HSE06 predicts that a Cr substitutional on Ga in beta-Ga2O3 [C2/m] (charge +2, spin 1/2, on the Ga site with 4 O at a mean 1.84 Å, about Cs symmetry, nucleus: O with 1 Cr at 1.67 Å and 2 Ga at 2.14 to 2.15 Å, 1.67 Å from the atom with the most spin) has a Fermi contact hyperfine coupling a_iso of ¹⁷O of -1.82 MHz, an electron–nuclear dipolar coupling constant T for ¹⁷O (A∥ = A_iso + 2T) of -10.5 MHz, a ¹⁷O NQCC of 4.14 MHz, a quadrupole asymmetry parameter of 0.45, a spin-up minus spin-down electron count in the atom's Voronoi cell of 0.001 electrons and an integrated p spin density inside the atomic PAW sphere of -0.007 electrons.
HSE06 gives V_O in amorphous Ga-Zn-O (Ga:Zn = 1:1 at. ratio) (remark: a learned potential made the glass; probably too shallow; leaves out levels buried in the valence band) a standard deviation across sites of the occupied Kohn–Sham defect state energy, in the 0 charge state of 0.34 eV.
r²SCAN+rVV10 gives a top Mg atom (originally bonded to 5 O) carrying 1 OiPr (the surface has 1 H on its O atoms) on bare MgO(100) (1.41 nm² cell) (remark: a state may be metastable) a Bader charge of the Mg atom of 1.76 e, a total Bader charge on the ligands of -0.91 e, an outward shift of the Mg atom of 0.28 Å, a smallest bond length linking the magnesium atom to the surface of 2.12 Å and a number of surface atoms still bonded to the Mg atom of 5.
LAK on r²SCAN geometries predicts that an O atom (bonded to 4 In; 3.32 Å from the defect) at an O vacancy holding two H (charge 0; as two H on metals; the missing O was bonded to 3 In and 1 Zn; nearest metals In at 2.1 Å, In at 2.3 Å, Zn at 2.3 Å, In at 2.4 Å and Zn at 2.9 Å) in non-crystalline InGaZnO4 (remark: such values missed their lab check; a learned potential made the glass; includes a lasting rearrangement of the glass) has a ¹⁷O NMR quadrupolar coupling parameter C_Q of 1.79 MHz.
RPBE ΔSCF on r²SCAN+rVV10 geometries gives a surface W atom (bonded to 10 W, and to Hf of the adsorbate; level with the adsorbate-free surface's top heavy atom) beside intact adsorbed HfCl4 on adsorbate-free W (110) facet (coverage 0.88 per nm²) (remark: its lab check passed, but had no case like this) a W 4f7/2 core-electron binding energy (CEBE) from EF on a scale anchored to one measured line of 30.85 eV and a W 4f7/2 binding energy shift relative to the substrate peak of -0.54 eV.
PBEsol on r²SCAN geometries gives the γ-line for a rigid shift of 1/6[-1-12] on the (111) plane of HfC [Fm-3m] (remark: not checked against measurements) a generalized stacking fault energy (GSFE) at the end of the slip path, relaxed only normal to the fault plane of 2921 mJ/m².
ωB97M-V//ωB97X-D3(BJ) gives the gas-phase dissociative electron attachment e⁻ + In(EtCp)Me → InMe⁻ + EtCp (remark: not checked against measurements) a thermochemical threshold at 0 K of 0.98 eV.
r2SCAN gives a complex of the H interstitial and the H interstitial in InP (in its lowest form at each charge) (remark: the pair may not be bound; one charge would lose its carrier to a band) an E(2+/0) - E_VBM of -0.08 eV, a pressure coefficient of the energy separation from the VBM up to the (+2/0) level of -73 meV/GPa and a pressure coefficient of EC − ε(+2/0) of 158 meV/GPa.
r²SCAN+rVV10 gives a two-dimensional GeSe monolayer with the SnS-type lattice (at +4% strain along the armchair axis with the other axis held, relaxed from a polar start) (remark: not checked against measurements) a valence band maximum relative to the vacuum above (at 0.76 of the way from Γ to X) of -5.256 eV and an EC − E_vac,top at 0.71 of the Γ→Y path of -3.378 eV.
RPBE//r²SCAN+rVV10 gives the reaction C4H9S* → C4H9* + S* at a full inhibitor layer of butanethiol (bound by BuSH → C4H9S* + ½ H2; 6.1 per nm²) on bare (0001) face of cobalt (1.47 nm² cell) (remark: r2SCAN+rVV10 missed its lab check on layers' densities and losses; other bonds change too; the products may lie far above their lowest places) a reaction energy excluding product desorption of 1.07 eV.
r²SCAN on HSE06 geometries gives a complex of a Fe substitutional on Ga and a Ga vacancy defect in GaN (charge -3, spin 5/2, about C1 symmetry, nucleus: Ga with 4 N at 1.92 to 1.96 Å, 3.2 Å from the atom with the most spin, the higher in isotropic coupling's size of 2 such) (remark: the isotropic part lacks core polarization; in a test radical the isotropic part was over 25% off the all-electron value) a Fermi contact term for ⁶⁹Ga of 9.17 MHz and an anisotropic part (A∥ − a_iso)/2 of the ⁶⁹Ga hyperfine interaction of 0.80 MHz.
ωB97M-V/SMD//B3LYP-D4 with 12 explicit outer waters predicts that the reaction [Co(H2O)6]³⁺ + H3SiO4⁻ ⇌ [Co(H3SiO4)(H2O)5]²⁺ + H2O in aqueous solution (ligand, in any protonation state: silicate) (remark: this method missed its lab check; the method's mean absolute error on like measurements is 1.8 log units) has a base-10 logarithm of the binding constant K at 25 °C of 6.4 and a standard-state reaction Gibbs free energy (25 °C) of -36.6 kJ/mol.